First-principles data

Task: estimate the r2SCAN meta-GGA result for Ag2AsS3 (Cm).
Answer: formation energy -0.1 eV/atom

Q: What does r2SCAN meta-GGA give for ReMnB4 (Pmmn)?
A: The formation energy is -0.3 eV/atom.

Task: estimate the r2SCAN meta-GGA result for La3VO7 (Cm).
Answer: formation energy -3.4 eV/atom

Q: What does r2SCAN meta-GGA give for SrIr2O6 (C2/m)?
A: The formation energy is -1.4 eV/atom.

Task: estimate the r2SCAN meta-GGA result for B2S3 (Cc).
Answer: formation energy -0.4 eV/atom
When B2S3 (phase not stated) is measured, the formation enthalpy is -240.6 kJ/mol (298 K).

Task: estimate the r2SCAN meta-GGA result for CsRb2Fe8Te8 (Immm).
Answer: formation energy -0.4 eV/atom

Q: What does r²SCAN+rVV10 give for La3Al2O7 (I4/mmm)?
A: The formation energy is -3.6 eV/atom.

Q: What does r2SCAN meta-GGA give for Si(BO3)F (R3)?
A: The formation energy is -2.9 eV/atom.

Q: What does r2SCAN meta-GGA give for LiY2MgZrN4 (R3m)?
A: The formation energy is -1.5 eV/atom.

Q: What does PBE0 give for LuBO3 (P63/m)?
A: The formation energy is -3.2 eV/atom.

Task: estimate the r²SCAN+rVV10 result for Au2InAlTe4 (I-4).
Answer: formation energy -0.3 eV/atom

Q: What does HSE06 hybrid DFT give for ScAl4N5 (R3m)?
A: The formation energy is -1.5 eV/atom.

Q: What does PBE0 give for BeCl2 (I-43m)?
A: The formation energy is -1.5 eV/atom.
When BeCl2 (phase not stated) is measured, the formation enthalpy is -511.7 kJ/mol (298 K).

Q: What does r²SCAN+rVV10 give for LaOI (Imm2)?
A: The formation energy is -3.0 eV/atom.

Q: What does r²SCAN+U give for Cr2Ti3GeO11 (P-1)?
A: The formation energy is -2.8 eV/atom.

Q: What does r2SCAN meta-GGA give for WB6O12 (R-3)?
A: The formation energy is -2.4 eV/atom.

Q: What does r²SCAN+rVV10 give for InSbTe3 (P21/m)?
A: The formation energy is -0.3 eV/atom.

Q: What does r2SCAN meta-GGA give for ScVB3 (Cmcm)?
A: The formation energy is -0.8 eV/atom.

Q: What does r2SCAN meta-GGA give for HfPtSi (F-43m)?
A: The formation energy is -1.1 eV/atom.

Q: What does r²SCAN+U give for Nd7Mn9O28 (Pm)?
A: The formation energy is -2.7 eV/atom.

Task: estimate the r2SCAN meta-GGA result for DyFe3Te4 (C2/m).
Answer: formation energy -0.4 eV/atom

Task: estimate the r2SCAN meta-GGA result for LiCaTiTaO6 (P2_1).
Answer: formation energy -3.2 eV/atom

Q: What does r²SCAN+rVV10 give for 2H-LiNbS2 (P6_3/mmc)?
A: The formation energy is -1.5 eV/atom.

Q: What does r²SCAN+rVV10 give for RbErBeCl6 (P1) (spin polarisation off)?
A: The formation energy is -2.3 eV/atom.

Task: estimate the HSE06 hybrid DFT result for KNa5V2O2S6 (P2_1).
Answer: formation energy -1.5 eV/atom

Q: What does r2SCAN meta-GGA give for Mg4BeSi10O25 (Cmme)?
A: The formation energy is -3.0 eV/atom.

Task: estimate the r²SCAN+rVV10 result for CaY3Te4 (Pm-3m).
Answer: formation energy -1.6 eV/atom

Q: What does r²SCAN+D4 give for Te3SeO8 (P-1)?
A: The formation energy is -1.0 eV/atom.

Task: estimate the r2SCAN meta-GGA result for Be4SbO7 (F-43m).
Answer: formation energy -2.3 eV/atom

Q: What does HSE06 hybrid DFT give for Zn3Be2S5 (I-4m2)?
A: The formation energy is -1.0 eV/atom.

Task: estimate the r2SCAN meta-GGA result for TiFe3Co8Al4 (Pm-3m).
Answer: formation energy -0.4 eV/atom

Q: What does r2SCAN meta-GGA give for RbTe2O6 (C2/m)?
A: The formation energy is -1.3 eV/atom.